Calculated properties

wurtzite AlN with B on 16.7% of the cation sites, with the dopants filling adjacent basal planes in turn, stress-free, Al40B8N48 cell, uniform polarization reversal through the layered hexagonal structure by PBEsol (remark: not checked against measurements) -> switching barrier 331.7 meV per formula unit, energy of the reversed state relative to the start, with the dopants left in place -0.1 meV per formula unit
electron-attachment-induced fragmentation of vapor-phase GaFBr₂ into GaBr₂⁻ and neutral F by r2SCAN-D4//ωB97X-D3(BJ) (remark: not checked against measurements) -> thermochemical threshold energy at 0 K 2.05 eV
a-SiO₂ (4.1 OH/nm²), tetrakis(ethylmethylamido)hafnium adsorbed on a full inhibitor layer of butylphosphonic acid (bound by BuPO3H2 + OH* → PC4H10O3* + H2O; 3.4 per nm²), 1.45 nm² cell by rev-vdW-DF2//r2SCAN+rVV10 (remark: not checked against measurements; one patch of a glass that a learned potential made; the slab has a lower form) -> molecular adsorption energy (negative if bound) -0.90 eV
bare Ge(001)-2×1, band of the antisymmetric deformation of SiH3 bonded to Si (2 modes per cell) at the reacting site after the step Si2H6(g) → Si2H5* + H* (at neighbouring atoms of two dimers in one row (bare Ge and bare Ge)), 2.6 nm² cell by rev-vdW-DF2 (remark: the product may have lower forms) -> harmonic wavenumber (intensity-weighted mean) 896 cm-1
Mo(NH₂)Br₂ adsorbed on the Mo/N-terminated (001) surface of β-Mo₂N by rev-vdW-DF2 (remark: some starts fell apart, so it may be short-lived) -> shortest bond from adsorbate Mo to surface N 2.10 Å, shortest bond from adsorbate Mo to surface Mo 2.21 Å, shortest bond from adsorbate Br to surface Mo 2.72 Å, shortest bond from adsorbate N to surface Mo 2.15 Å, longest Mo-Br bond length within the adsorbate 2.93 Å, Mo-N bond length within the adsorbate 2.15 Å
Si2N2O (Cmc21), F on O's site next to a vacancy of N, charge +1, spin 1/2, about C1 symmetry, nucleus: Si with 2 N at 1.72 to 1.73 Å, 2.65 Å from the atom with the most spin by PBEsol on HSE06 geometries (remark: this charge is never the stable one; the isotropic part lacks core polarization) -> isotropic ²⁹Si hyperfine coupling a 47.8 MHz, axial ²⁹Si hyperfine coupling b (A∥ = a + 2b) -19.9 MHz
gaseous MoCl(CO)5, name: pentacarbonylchloromolybdenum by ωB97M-V//ωB97X-D3(BJ) -> change in the cation's energy on relaxing from the neutral's geometry -0.43 eV, change in the anion's energy on relaxing from the neutral's geometry -0.29 eV
gas-phase reaction SeF2 + H2O → SeF(OH) + HF by PBE0-D3(BJ) -> magnitude of the transition state's imaginary frequency 532 cm-1, O-H distance in the transition state (breaking bond) 1.306 Å, Se-F distance in the transition state (breaking bond) 2.164 Å, F-H distance in the transition state (forming bond) 1.058 Å, Se-O distance in the transition state (forming bond) 1.994 Å
clean Mo(110), 2,2,6,6-tetramethyl-3,5-heptanedione (enol) adsorbed, 1.54 nm² cell, gas at 10 Pa by transition-state theory on r2SCAN+rVV10 -> log10 of the equilibrium fractional coverage by the intact molecule, ignoring reactions (250 °C) 0.0
NH₂* on Co/Si-terminated CoSi₂(110), 1.21 nm² cell by rev-vdW-DF2 (remark: not checked against measurements) -> mean formation energy per adsorbate (0.8 per nm², against NH3(g) and H2(g)) -1.04 eV, mean formation energy per adsorbate (3.3 per nm², against NH3(g) and H2(g)) -0.94 eV, mean formation energy per adsorbate (4.9 per nm², against NH3(g) and H2(g)) -0.90 eV, mean formation energy per adsorbate (6.6 per nm², against NH3(g) and H2(g)) -0.76 eV, mean formation energy per adsorbate (8.2 per nm², against NH3(g) and H2(g)) -0.65 eV, mean formation energy per adsorbate (9.9 per nm², against NH3(g) and H2(g)) -0.55 eV
5-layer stack of WS2 in AbA BcB CaC BcB AbA stacking, sites lettered from the bottom, anions in capitals by rev-vdW-DF2 with spin-orbit coupling (remark: not checked against measurements) -> valence band maximum relative to the vacuum above (at Γ) -5.269 eV, share of the valence band maximum on layer 1 from the bottom 4 %, share of the valence band maximum on layer 2 from the bottom 24 %, share of the valence band maximum on layer 3 from the bottom 44 %, share of the valence band maximum on layer 4 from the bottom 24 %, share of the valence band maximum on layer 5 from the bottom 4 %
the aqueous cleavage of the Al-O bond of Al(OH)2(H2O)-OSi(OH)3 (a cluster model of a silicate of Al) by HO2⁻ (keeping its O-O bond), 3 further explicit waters, etchant at 1 mol/L, a path on which the metal first binds the new group by LC-ωPBE-D3(BJ)/SMD//B3LYP-D4 (remark: this method missed its lab check; the change with temperature is unreliable; the metal has fewer neighbors than in many solids, so may react far more easily than its film; the metal may hold too few waters; ωB97M-V's barriers on metals are below measured ones; forms with a further bridge, which can be much lower, were left out) -> log10 of the Eyring rate per bond in s⁻¹ (80 °C, 1 mol/L of etchant) 2.7
polar orthorhombic (Pca21) Hf0.5Zr0.5O2 with Gd on 3.12% of the cation sites, Sc on 3.12% of the cation sites and compensating vacancies on 1.56% of the O sites, stress-free, one quasi-random Hf15Zr15GdScO63 cell, single domain, axis 1 the long one and 3 along the polarization as counted from fluorite by r2SCAN+rVV10 (remark: not checked against measurements) -> piezoelectric constant d33 -2.4 pm/V, piezoelectric constant d31 -1.4 pm/V, piezoelectric constant d32 -3.0 pm/V, piezoelectric constant d15 -1.9 pm/V, piezoelectric constant d24 7.4 pm/V, piezoelectric constant d33,f of a clamped film (along c) -3.83 pm/V
clean Ru(0001), reaction [C2H3O2]* + TiCl4 → Cl* + [C2H3O2]TiCl3* at a full inhibitor layer of acetic acid (bound by AcOH → C2H3O2* + ½ H2; 7.6 per nm²), 1.57 nm² cell by rev-vdW-DF2//r2SCAN+rVV10 (remark: not checked against measurements) -> transition-state energy (relative to the separated reactants) 1.44 eV
gaseous Ru(chd)(CO)2, name: dicarbonyl(1,3-cyclohexadiene)ruthenium by ωB97X-D3(BJ) -> Hirshfeld charge on the Ru atom 0.30 e, Hirshfeld charge on the 1,3-cyclohexadiene ligand -0.12 e, Hirshfeld charge on each carbonyl ligand -0.09 e
aqueous-phase Ge–O bond scission by F⁻ in the GeF₃-OSiH₃ model cluster for the oxide of SiGe, 3 further explicit waters, etchant at 1 mol/L, associative path by ωB97M-V/C-PCM//B3LYP-D4 (remark: this method missed its lab check; no saddle was found, so a constrained structure stands in for it; in ωB97M-V/SMD it lies below a neighboring minimum, so is no barrier from that side) -> Gibbs energy of the first transition state relative to the separated reactants (Ge-O forms and H transfer, 25 °C) 42.6 kJ/mol